First-principles data

| formula | system | theory | remark | result |
|---|---|---|---|---|
| vacancy-compensated Lu-doped Pca2₁ HfO2, Lu on 18.8% of cation sites and vacancies on 4.69% of O sites | fully relaxed (zero stress), one Hf26Lu6O61 SQS realization, single ferroelectric domain, Voigt axes 1 ∥ long lattice vector and 3 ∥ P counted from fluorite | r2SCAN+rVV10 | not checked against measurements; the polar phase is strongly distorted; a more distorted form of the stress-free polar phase is lower | piezoelectric coefficient d33 0.8 pm/V; piezoelectric coefficient d31 4.7 pm/V; piezoelectric coefficient d32 -1.9 pm/V; piezoelectric coefficient d15 8.1 pm/V; piezoelectric coefficient d24 17.2 pm/V; d33,f (clamped film, along c) 1.25 pm/V |
| bare cobalt(0001) | reaction Hf(NMe2)4 → Hf(NMe2)3* + NMe2* (Hf(NMe2)4 = tetrakis(dimethylamido)hafnium) at a full inhibitor layer of acetylacetone (enol) (bound by Hacac → C5H7O2* + ½ H2; 2.7 per nm²), 1.47 nm² periodic slab, gas held at 10 Pa | transition-state theory on r2SCAN+rVV10 | not checked against measurements; a structure isn't fully relaxed; from a constrained structure, not a true saddle; with estimated vibrations | log10 of the pre-exponential factor for the reaction from the adsorbed state in s⁻¹ at 250 °C 9.9; log k (base 10, k in s⁻¹) for the surface reaction from the adsorbed state at 250 °C -25.8 |